Computed values

Crystal, System, Theory, Remark, Substitution energy [eV]
1T-tin diselenide, "Sb-on-Sn substitution, 1 in 9", DFT-PBE, doubtful: it includes the strain energy of another functional's geometry, 0.5